{"formula": "dissociation of adsorbed CH2OH into adsorbed CHOH and H on Ru(10-11)", "xc": "harmonic transition-state theory on RPBE//rev-vdW-DF2", "log10 of the forward rate constant in s⁻¹ (200 °C)": 10.4, "log10 of the forward rate constant in s⁻¹ (300 °C)": 10.9, "log10 of the forward rate constant in s⁻¹ (400 °C)": 11.2, "log10 of the backward rate constant in s⁻¹ (300 °C, per site at unit coverages)": 7.3}
{"formula": "the Σ57 (774)[1-10] symmetric tilt grain boundary in bcc Ta", "xc": "DFT-r2SCAN", "remark": "not checked against measurements", "work of separation [J/m²]": 4.29}
{"formula": "4H-SiC", "sg": "P63mc", "case": "interstitial H, 4H polytype, charge -1, no free-carrier scattering, 1e20 defects/cm³", "xc": "r²SCAN + T-matrix and Boltzmann transport", "remark": "this method missed its lab check on dopants that give free carriers; the defect's scattering is probably a little low", "mean phonon-defect scattering rate from the force-constant change alone (2 THz) [ns⁻¹]": 0.12, "mean phonon-defect scattering rate from the force-constant change alone (3 THz) [ns⁻¹]": 0.64, "mean phonon-defect scattering rate from the force-constant change alone (4 THz) [ns⁻¹]": 2.5, "mean phonon-defect scattering rate from the force-constant change alone (6 THz) [ns⁻¹]": 44, "mean phonon-defect scattering rate from the force-constant change alone (8 THz) [ns⁻¹]": 130, "mean phonon-defect scattering rate from the force-constant change alone (12 THz) [ns⁻¹]": 48}
{"formula": "NbF5 adsorbed on the Si-terminated NbSi2(10-12) surface", "xc": "detailed balance with unit sticking on rev-vdW-DF2", "remark": "this method missed its lab check on binding energies", "log10 of the desorption rate constant in s⁻¹ (200 °C)": 10.6, "log10 of the desorption rate constant in s⁻¹ (300 °C)": 11.8, "log10 of the desorption rate constant in s⁻¹ (400 °C)": 12.6}
{"formula": "InGaZnO4 in a low-density amorphous state at 4.75 g/cm³", "case": "O atom (of a hydroxyl; neighbours Zn at 1.90 Å (which has 4 O), In at 2.42 Å (5 O); H at 0.965 Å; 0.97 Å from the defect) at interstitial H (charge -1; as a hydroxyl; nearest metals Zn at 2.5 Å, In at 2.9 Å, Ga at 3.3 Å, Ga at 3.4 Å and Zn at 3.6 Å)", "xc": "DFT-r2SCAN", "remark": "such values missed their lab check; a learned potential made the glass; it may ionize in a larger cell; metals trap two of the electrons, and in HSE06 such forms are almost never as stable as charge +1", "quadrupole coupling C_Q of ¹⁷O [MHz]": -7.06, "field-gradient asymmetry η": 0.67}
{"formula": "the gas-phase reaction SiH3(NiPr2) → SiH4 + iPrN=CMe2", "xc": "r²SCAN-D4//PBE0-D3(BJ)", "remark": "not checked against measurements", "activation enthalpy at 298 K (one step) [kJ/mol]": 269.6}
{"formula": "substitutional Sn at the Al site of the Σ5 (310)[001] symmetric tilt grain boundary in CsCl-type NiAl", "case": "one solute per 0.78 nm² of boundary area", "xc": "DFT-r2SCAN", "remark": "not checked against measurements; the host has moments that may be an artifact", "Rice-Wang change in the work of separation per solute atom (negative if embrittling) (solute left where the cleavage finds it) [eV]": -0.42, "change in the work of separation per area (solute left where the cleavage finds it) [J/m²]": -0.09, "free-surface segregation energy from a substitutional site in bulk NiAl (negative if bound) (solute left where the cleavage finds it) [eV]": -1.30}
{"formula": "MoO2Cl2 on bare tetragonal rutile SnO2(110)", "case": "molecularly adsorbed at 0.78 per nm²", "xc": "r²SCAN+rVV10", "remark": "partly dissociated, with a bond stretched by over 18%; at best metastable, as a reacted form is lower in r2SCAN+rVV10; a bond of the surface opens", "net Bader charge on the adsorbate [e]": -0.30, "vacuum level shift on adsorption [eV]": 0.26}